Computed values

## AlPbGeH (P3m1)
DFT (PBEsol) results
volume: 18 Å³/atom